Simulation summary

MoOCl4* + Si* → MoOCl3* + SiCl* on Si-terminated tetragonal MoSi2(112) with a Si precoverage of 16.9 per nm², 1.24 nm² cell | RPBE//rev-vdW-DF2 (remark: the surface itself rearranges; the layer rearranges into a lower form than its reference; the layer has a lower arrangement that the search missed; the barrier may be too high, as the path starts above the reactants' lowest state; the barrier may be too low, as DFT didn't follow the whole path; DFT didn't follow the whole path) | E_act vs. separately adsorbed reactants 0.98 eV
1H-MoS2 monolayer (free-standing) with two nearest-possible S vacancies on opposite faces, plus one N atom, at the transition state for passing through | rev-vdW-DF2 on r2SCAN+rVV10 geometries (remark: bonds of the sheet break open) | net spin magnetisation 1 μ_B
an extra Ni atom in borosilicate glass with four B to 15 Si, charge +2, Fermi level at mid-gap, mean over cells' lowest sites | HSE06 on r2SCAN geometries (remark: not checked against measurements; the glass is a bond-switching model) | solution energy referenced to the isolated Ni atom -0.35 eV
H interstitial near the Si3N4/GaN(1-100) interface, 0.8 Å into the amorphous Si3N4 from interface 2, bonded to 1 N at charge +1, bonded to 1 Ga + 1 Si at charge -1 | hybrid DFT (HSE06) (remark: one site in one model; shallow levels aren't counted) | stable charge state across the GaN band gap 1 e
diamond(111), with one H on each top C atom, band of the rock of CH3 bonded to N (the 2nd highest in wavenumber of 4 such; 3 modes per cell) at the reacting site after the step C-H* + Hf(NMe2)4 → C-Hf(NMe2)3* + HNMe2, 0.9 nm² cell | DFT (PBEsol) (remark: not checked against measurements; the product may have lower forms; rough, from few k-points) | in-plane IR intensity per cell (x + y) 10 km/mol
RuCl4 adsorbate on the Al/Ru-terminated RuAl(110) facet | RPBE//rev-vdW-DF2 (remark: the same calculation in rev-vdW-DF2 missed its lab check on binding energies) | harmonic ΔG_ads at 200 °C, 10 Pa -2.58 eV | harmonic ΔG_ads at 300 °C, 10 Pa -2.29 eV | harmonic ΔG_ads at 400 °C, 10 Pa -2.00 eV
clean Cu(100), ordered monolayer of the carboxylic acid C7HF5O2 (R-COOH → RCOO* + ½ H2, R = pentafluorophenyl), 3.16 molecules per nm², 2 per cell | optB88-vdW on rev-vdW-DF2 geometries (remark: not checked against measurements) | SAM formation energy per molecule vs the unfunctionalized surface and gas-phase precursor (negative if exothermic) -1.68 eV
corundum (Al2O3), Mg replacing Al (Mg(Al)), net spin 1 μB at charge 0 and 0 μB at charge -1 | hybrid DFT (HSE06) (remark: from an extrapolated curve; such values missed their lab check) | energy released on relaxing charge state 0 from the equilibrium geometry of charge state -1 to its own 1.20 eV | Huang-Rhys parameter for charge state 0, from the relaxed geometry of charge state -1 19
(110) slab in vacuum with 4 cation layers cleaved from bulk α-PbO2-type TiO2 (space group Pbcn), indexed on a 4.5 × 5.5 × 4.9 Å cell, with 2 HF taken up on each face per 35 Å² cell | PBEsol on r2SCAN+rVV10 geometries (remark: not checked against measurements; sensitive to the arrangement of H) | vacuum-level difference ΔE_vac between the two sides (absolute value) 0.00 eV
InP, Si–vacancy defect pair (Si(In)–Va(P)), in its lowest form at each charge | DFT (r2SCAN) | lowest eigenvalue of the elastic dipole tensor in charge state 0 (positive for lattice expansion) -19.9 eV | P2 (q = 0), elastic dipole tensor eigenvalue with P1 ≤ P2 ≤ P3 (positive for expansion) -13.1 eV | highest principal component of the elastic dipole tensor, P_max (charge state 0, positive for expansion of the host) -1.6 eV
Si(100)-(2×1):H with one H per dimer atom, etch step (*Si)SiI3 → *SiI + SiI2(g) (SiI2 leaving; once the site has reacted with 2 HI), 1.18 nm² cell | r2SCAN+rVV10 (remark: its k-points omit Γ, so the gap may be too wide) | energy of the highest occupied state of the initial slab, referenced to vacuum -5.51 eV | energy of the lowest unoccupied state of the initial slab, referenced to vacuum -3.72 eV
polar orthorhombic (Pca21) ZrO2 with Mg on 3.12% of the cation sites, compensating vacancies on 1.56% of the O sites and uncompensated vacancies on 3.12% of the O sites, stress-free, one quasi-random Zr31MgO61 cell, single domain, axis 1 the long one and 3 along the polarization as counted from fluorite | DFT (PBEsol) (remark: not checked against measurements) | stiffness matrix element C44 68 GPa | stiffness matrix element C55 71 GPa | stiffness matrix element C66 103 GPa
gaseous Hf(EtCp), name: (ethylcyclopentadienyl)hafnium | CCSD(T)//ωB97X-D3(BJ) (remark: not checked against measurements; spin-contaminated; a ground state's spin is unsure) | adiabatic ionization energy (AIE) 6.03 eV | adiabatic electron affinity Eea 0.40 eV
bare wurtzite ZnO(10-10), surface Zn atom (bonded to 3 O, and to N of the adsorbate; 0.1 Å below the adsorbate-free surface's top heavy atom; one of 2 alike) beside the adsorbed product of the step Sn(NMe2)4 → Sn(NMe2)3* + NMe2*, coverage 0.75 per nm² | r2SCAN on r2SCAN+rVV10 geometries (remark: the product may have lower forms) | Bader atomic charge q(Zn) in the electronic ground state 1.25 e | Bader charge on core-ionised Zn, counting the hole's positive charge 1.81 e
AlN(10-10) with 1 ML OH atop surface Al and 1 ML H atop surface N (one per site), band of the Al-O stretch of OH bonded to Al (2 modes per cell) at the reacting site after the step O-H* + MoO2Cl2 → O-MoO2Cl* + HCl, 0.9 nm² cell | DFT (PBEsol) (remark: the product may have lower forms) | intensity-weighted mean harmonic frequency 752 cm-1
GaN, Ca–Sn defect pair (Ca(Ga)–Sn(Ga)), charge +1, spin 1/2, about C1 symmetry, nucleus: Ca with 5 N at 2.19 to 2.96 Å, part of the defect, 2.24 Å from the atom with the most spin | DD-PBE0 on HSE06 geometries | ⁴³Ca quadrupolar coupling constant CQ -2.78 MHz | Voronoi spin population of the atom 0.041 electrons